Simulation summary

[DFT (r2SCAN)] Fe2AlB2 in Cmmm, at 600 K: median heat-carrier MFP = 26 nm, median group velocity vg of the heat carriers = 4.2 km/s, median lifetime of heat-carrying phonons = 6.2 ps